Calculated properties

[PBEsol on HSE06 geometries] quartz-type GeO2, substitutional Ti impurity at the Ge site, charge +1, spin 1/2, about C1 symmetry, nucleus: Ge with 4 O at 1.73 to 1.75 Å, 3.64 Å from the atom with the most spin (remark: a lower, rearranged state exists): ⁷³Ge quadrupolar coupling constant = -14.4 MHz, net unpaired spin inside the atomic Voronoi polyhedron = 0.000 electrons